Calculated properties

When tetragonal IrPtGe4 [P4/mmm, No. 123] is calculated with r2SCAN meta-GGA, the volume is 17.6 Å³ per atom.
We ran r2SCANh on Al3As2Sb [P3m1] and found that its calculated smallest direct gap is 1.649 eV.
We ran DFT (PBEsol) on pseudowollastonite-type strontium metasilicate (-0.8% (100) biaxial strain) (remark: without LO-TO splitting) and found that its highest zone-center phonon frequency is 1129 cm⁻¹.
When rhombohedral ordered InAs0.25Sb0.75 [R3m, No. 160] (fixed In4PSb3 cell) is calculated with PET-OMAD-S (machine-learned potential) (remark: without LO-TO splitting), the highest zone-center phonon frequency is 209 cm⁻¹.
When Lu2PdAg [P4/mmm] (on the lattice of Y2PdAg) is calculated with r2SCAN meta-GGA (remark: without LO-TO splitting), the highest zone-center phonon frequency is 114 cm⁻¹.
We ran PET-MAD-S 1.6 (machine-learned potential) on tetragonal AgZn2InSe4 [I-42m, No. 121] and found that its lowest optical phonon at the zone centre (negative if imaginary) is 43.80 cm⁻¹.
We ran DFT (PBEsol) on tetragonal YScOSe2 [P4/nmm, No. 129] and found that its formation energy is -2.39 eV per atom.
We ran r2SCAN meta-GGA on orthorhombic Pb2Ge3C [Imm2, No. 44] (fixed Sn2Ge3C cell) (remark: without LO-TO splitting) and found that its highest zone-center phonon frequency is 650 cm⁻¹.